compound, symmetry, functional, result
In3RhSc12, P4/mmm, r2SCAN, In 5p electron count per atom (filled states) 2.9; centre of gravity of the occupied In 5p states with respect to the Fermi energy -1.89 eV
Mg2TiIr2, Cmmm, r2SCAN, Ti 3d electron count per atom (filled states) 2.8; centre of gravity of the occupied Ti 3d states with respect to the Fermi energy -3.16 eV; Ir 5d electron count per atom (filled states) 8.3; centre of gravity of the occupied Ir 5d states with respect to the Fermi energy -3.12 eV
Sc5PtAu2, Pbam, r2SCAN, Sc 3d electron count per atom (filled states) 1.9; centre of gravity of the occupied Sc 3d states with respect to the Fermi energy -1.94 eV; Pt 5d electron count per atom (filled states) 8.9; centre of gravity of the occupied Pt 5d states with respect to the Fermi energy -4.09 eV; Au 5d electron count per atom (filled states) 9.5; centre of gravity of the occupied Au 5d states with respect to the Fermi energy -5.22 eV
In6Pd5La7Ge3, P-6, r2SCAN, Ge 4p electron count per atom (filled states) 2.9; centre of gravity of the occupied Ge 4p states with respect to the Fermi energy -2.18 eV
AlAuSe2, P2_1/m, r²SCAN+rVV10, Au 5d electron count per atom (filled states) 9.5; centre of gravity of the occupied Au 5d states with respect to the Fermi energy -4.67 eV; Al 3p electron count per atom (filled states) 1.7; Se 4p electron count per atom (filled states) 4.5; centre of gravity of the occupied Se 4p states with respect to the Fermi energy -4.18 eV
SnPtNiSc, F-43m, r2SCAN, Sn 5s electron count per atom (filled states) 1.4; centre of gravity of the occupied Sn 5s states with respect to the Fermi energy -8.71 eV; Sn 5p electron count per atom (filled states) 3.1; centre of gravity of the occupied Sn 5p states with respect to the Fermi energy -4.11 eV
PdPaS3, P21/c, r2SCAN, Pd 4d electron count per atom (filled states) 8.9; VBM-referenced center of mass of the occupied Pd 4d partial DOS -3.37 eV; Pa 6d electron count per atom (filled states) 2.6; Pa 5f electron count per atom (filled states) 1.7; VBM-referenced center of mass of the occupied Pa 5f partial DOS -2.04 eV; S 3p electron count per atom (filled states) 4.3
KHg2O2I, P6222, r²SCAN+rVV10, K 3p electron count per atom (filled states) 6.0; VBM-referenced center of mass of the occupied K 3p partial DOS -11.74 eV; Hg 5d electron count per atom (filled states) 9.7; VBM-referenced center of mass of the occupied Hg 5d partial DOS -5.77 eV; O 2p electron count per atom (filled states) 5.1; VBM-referenced center of mass of the occupied O 2p partial DOS -2.38 eV
hexagonal lanthanum oxysulfide, P-3m1, r2SCAN, La 5d electron count per atom (filled states) 1.3; VBM-referenced center of mass of the occupied La 5d partial DOS -2.13 eV; La 4f electron count per atom (filled states) 0.2; VBM-referenced center of mass of the occupied La 4f partial DOS -1.30 eV; O 2p electron count per atom (filled states) 4.7; VBM-referenced center of mass of the occupied O 2p partial DOS -1.91 eV
BiPd2Y2, P4/mbm, r2SCAN, Y 4d electron count per atom (filled states) 2.0; centre of gravity of the occupied Y 4d states with respect to the Fermi energy -2.56 eV; Pd 4d electron count per atom (filled states) 9.3; centre of gravity of the occupied Pd 4d states with respect to the Fermi energy -3.34 eV; Bi 6s electron count per atom (filled states) 1.7; centre of gravity of the occupied Bi 6s states with respect to the Fermi energy -11.44 eV
ordered PbZr0.5Ti0.5O3, P4mm, r2SCAN, Ti 3d electron count per atom (filled states) 2.0; VBM-referenced center of mass of the occupied Ti 3d partial DOS -3.38 eV; O 2p electron count per atom (filled states) 4.9; VBM-referenced center of mass of the occupied O 2p partial DOS -2.54 eV
ZnNi2La2, C2/c, r2SCAN, Zn 3d electron count per atom (filled states) 9.9; centre of gravity of the occupied Zn 3d states with respect to the Fermi energy -7.13 eV
Ga2ZnRu2, P4/mbm, r2SCAN, Ru 4d electron count per atom (filled states) 7.6; centre of gravity of the occupied Ru 4d states with respect to the Fermi energy -2.20 eV; Zn 3d electron count per atom (filled states) 9.9; centre of gravity of the occupied Zn 3d states with respect to the Fermi energy -7.08 eV; Ga 4s electron count per atom (filled states) 1.1; centre of gravity of the occupied Ga 4s states with respect to the Fermi energy -7.03 eV
InBaN, C2/m, r²SCAN+rVV10, Ba 5p electron count per atom (filled states) 6.0; centre of gravity of the occupied Ba 5p states with respect to the Fermi energy -13.99 eV; In 5s electron count per atom (filled states) 1.1; centre of gravity of the occupied In 5s states with respect to the Fermi energy -5.84 eV; In 5p electron count per atom (filled states) 2.5; centre of gravity of the occupied In 5p states with respect to the Fermi energy -1.86 eV
Rb4Ag2BiSb, Amm2, r²SCAN+rVV10, Bi 6p electron count per atom (filled states) 4.5; VBM-referenced center of mass of the occupied Bi 6p partial DOS -0.75 eV; Sb 5s electron count per atom (filled states) 1.7; VBM-referenced center of mass of the occupied Sb 5s partial DOS -8.11 eV; Sb 5p electron count per atom (filled states) 4.5; VBM-referenced center of mass of the occupied Sb 5p partial DOS -0.83 eV
C15H16FeO2, P2_1, r²SCAN+rVV10, Fe 3d electron count per atom (filled states) 6.7; VBM-referenced center of mass of the occupied Fe 3d partial DOS -0.58 eV; H 1s electron count per atom (filled states) 0.7; VBM-referenced center of mass of the occupied H 1s partial DOS -6.55 eV; C 2p electron count per atom (filled states) 2.8; VBM-referenced center of mass of the occupied C 2p partial DOS -5.52 eV
LiThAlSi2, I-4m2, r2SCAN, Th 6d electron count per atom (filled states) 3.0; centre of gravity of the occupied Th 6d states with respect to the Fermi energy -2.84 eV; Th 5f electron count per atom (filled states) 0.5; centre of gravity of the occupied Th 5f states with respect to the Fermi energy -1.64 eV; Al 3p electron count per atom (filled states) 2.1; centre of gravity of the occupied Al 3p states with respect to the Fermi energy -4.14 eV
ThCaLi2Te4, P2/m, r²SCAN+rVV10, Th 6d electron count per atom (filled states) 2.4; Th 5f electron count per atom (filled states) 0.6; VBM-referenced center of mass of the occupied Th 5f partial DOS -1.08 eV; Te 5s electron count per atom (filled states) 1.7; VBM-referenced center of mass of the occupied Te 5s partial DOS -10.07 eV; Te 5p electron count per atom (filled states) 4.9
UPaS4, I4_1/amd, r2SCAN, S 3p electron count per atom (filled states) 4.4; centre of gravity of the occupied S 3p states with respect to the Fermi energy -3.72 eV
Ti4GaSe4S4, F-43m, r2SCAN, Ga 4s electron count per atom (filled states) 1.0; VBM-referenced center of mass of the occupied Ga 4s partial DOS -8.11 eV; Ga 4p electron count per atom (filled states) 1.7; Ti 3d electron count per atom (filled states) 2.7; VBM-referenced center of mass of the occupied Ti 3d partial DOS -2.81 eV; Se 4p electron count per atom (filled states) 4.6
Ba3Si2P4, C2/c, r²SCAN+rVV10, Ba 5p electron count per atom (filled states) 6.0; VBM-referenced center of mass of the occupied Ba 5p partial DOS -13.20 eV; Si 3p electron count per atom (filled states) 2.6; P 3p electron count per atom (filled states) 4.4; VBM-referenced center of mass of the occupied P 3p partial DOS -1.96 eV
alluaudite-type KCu4As3O12, -, r²SCAN+U, K 3p electron count per atom (filled states) 6.0; VBM-referenced center of mass of the occupied K 3p partial DOS -10.79 eV; Cu 3d electron count per atom (filled states) 9.2; VBM-referenced center of mass of the occupied Cu 3d partial DOS -3.10 eV; As 4s electron count per atom (filled states) 0.5; VBM-referenced center of mass of the occupied As 4s partial DOS -8.80 eV
Cs2HPO4·2H2O, P2_1/c, r2SCAN, Cs 5p electron count per atom (filled states) 6.0; VBM-referenced center of mass of the occupied Cs 5p partial DOS -6.23 eV; H 1s electron count per atom (filled states) 0.4; VBM-referenced center of mass of the occupied H 1s partial DOS -6.74 eV; P 3p electron count per atom (filled states) 1.1; VBM-referenced center of mass of the occupied P 3p partial DOS -4.52 eV
InPd2O4, I4_1/a, r2SCAN, O 2p electron count per atom (filled states) 4.9; centre of gravity of the occupied O 2p states with respect to the Fermi energy -3.52 eV
Ce2PuS6, Immm, r2SCAN, S 3p electron count per atom (filled states) 4.4; VBM-referenced center of mass of the occupied S 3p partial DOS -2.13 eV
RbMgBO3, P213, r2SCAN, Rb 4p electron count per atom (filled states) 6.0; VBM-referenced center of mass of the occupied Rb 4p partial DOS -8.63 eV; B 2p electron count per atom (filled states) 1.1; VBM-referenced center of mass of the occupied B 2p partial DOS -3.59 eV; O 2p electron count per atom (filled states) 5.2; VBM-referenced center of mass of the occupied O 2p partial DOS -2.02 eV
SnO2Se2Cl8, C2/c, r²SCAN+rVV10, Se 4p electron count per atom (filled states) 2.3; VBM-referenced center of mass of the occupied Se 4p partial DOS -4.82 eV; Cl 3p electron count per atom (filled states) 5.3; VBM-referenced center of mass of the occupied Cl 3p partial DOS -1.41 eV
ZnInF5·7H2O, P-1, r²SCAN+rVV10, O 2p electron count per atom (filled states) 5.1; VBM-referenced center of mass of the occupied O 2p partial DOS -3.49 eV; H 1s electron count per atom (filled states) 0.3; VBM-referenced center of mass of the occupied H 1s partial DOS -6.52 eV; F 2p electron count per atom (filled states) 5.6; VBM-referenced center of mass of the occupied F 2p partial DOS -2.47 eV
Rb6AuI2Br3, C2/m, r²SCAN+rVV10, Br 4p electron count per atom (filled states) 5.8; VBM-referenced center of mass of the occupied Br 4p partial DOS -1.47 eV
C14 Laves phase TiFe2, P63/mmc, r2SCAN, Ti 3d electron count per atom (filled states) 2.9; centre of gravity of the occupied Ti 3d states with respect to the Fermi energy -2.07 eV; Fe 3d electron count per atom (filled states) 6.8; centre of gravity of the occupied Fe 3d states with respect to the Fermi energy -2.70 eV
BaCuZnF7, P21/c, r2SCAN, F 2p electron count per atom (filled states) 5.7; VBM-referenced center of mass of the occupied F 2p partial DOS -2.44 eV
InNi4La2As3, P-4m2, r2SCAN, In 5s electron count per atom (filled states) 1.2; centre of gravity of the occupied In 5s states with respect to the Fermi energy -6.01 eV; In 5p electron count per atom (filled states) 2.1; As 4s electron count per atom (filled states) 1.5; centre of gravity of the occupied As 4s states with respect to the Fermi energy -11.69 eV; As 4p electron count per atom (filled states) 3.7